1. Mg1 Ti4 (Immm): r2SCAN enthalpy of formation 0.10 eV per atom